First-principles data

| formula | case | theory | remark | transition-state level, with the zero of energy at the separated reactants [eV] | activation energy E<sub>a</sub> referenced to the adsorbed state [eV] | ΔE‡ shift of the TS level by the inhibitor (inhibited − uninhibited, best site on each) [eV] | reaction energy with the products still adsorbed, referenced to the separated reactants [eV] | overall reaction energy, separated reactants to separated products [eV] |
|---|---|---|---|---|---|---|---|---|
| amorphous SiO2 with 4.1 OH per nm² | reaction O-H* + HfCpCl3 → O-Hf(C5H5)Cl2* + HCl (HfCpCl3 = trichloro(cyclopentadienyl)hafnium) at a full inhibitor layer of (dimethylamino)trimethylsilane (bound by SiMe3(NMe2) + H* → SiC3H9* + C2H7N; 2.8 per nm²), less one molecule per cell,, 1.45 nm² cell | ωB97M-V//r²SCAN+rVV10 | not checked against measurements; one patch of a glass that a learned potential made; the slab has a lower form | -0.05 | 0.79 | 0.29 | -0.30 | -0.10 |